Q: What does DD-RSH-CAM give for a Se atom occupying a N lattice site in aluminum nitride (remark: this charge state isn't settled)?
A: The shortest Se–Al bond length, q = -1 is 2.28 Å and the distance of the Se atom from the lattice site, charge -1 is 0.13 Å.